Simulation summary

[HSE06] ordered Sr0.75Ba0.25S in P4/mmm: volume = 29.0 Å³ per atom